Simulation summary

Task: estimate the mTASK result for RbInS2 (space group No. 166).
Answer: me* 0.51 m_e

Q: What does GGA-PBEsol give for Mg6GeO8 (space group No. 225)?
A: The me* is 0.36 m_e.

Task: estimate the r²SCAN+D3(BJ) result for Tl4O4Cl2IBr (space group No. 42).
Answer: me* 0.21 m_e

Task: estimate the rVV10 result for PbCdSe2 (space group No. 160).
Answer: me* 0.12 m_e

Q: What does GGA-PBEsol give for CsNa2SbSe4 (space group No. 121)?
A: The me* is 0.72 m_e.

Q: What does GGA-PBEsol give for ordered AlAs0.8Sb0.2 (space group No. 119)?
A: The me* is 0.34 m_e.

Task: estimate the HSE06 hybrid DFT result for CsRb2LuI6 (space group No. 146).
Answer: me* 0.34 m_e

Q: What does GGA-PBEsol give for BaPbTe2 (space group R-3m)?
A: The me* is 0.20 m_e.